First-principles data

With DFT (LDA), we obtain for Pt$_5$Cu$_3$ [R$\bar{3}$m] a density of states within about 0.4 eV of the Fermi level of 0.748 states/eV per atom.
Calculations on Hf$_5$Ga [Cmmm] with DFT-PBEsol (remark: without LO-TO splitting) yield a top optical phonon of 155 cm-1.